h-boron nitride (P6$_3$/mmc), substitutional Si on the B site adjacent to substitutional Al on the B site, expt. lattice, Q = +1 / r²SCAN (remark: such values missed their lab check) / N 1s binding energy shift relative to defect-free bulk in the initial-state approximation (single atom 3.1 Å from the defect centre): 2.08 eV